Q: What does r2SCAN meta-GGA give for hexagonal GaTi4N3 (gallium titanium nitride) (P63/mmc, No. 194)?
A: The minimum directional plasma frequency is 1.72 eV, the maximum plasma frequency over all directions is 1.82 eV, the ω_p (E ∥ a) is 1.72 eV, the plasma frequency along the b axis is 1.72 eV, the c-axis plasma frequency is 1.82 eV and the v_F (rms) is 2.88 10⁵ m/s.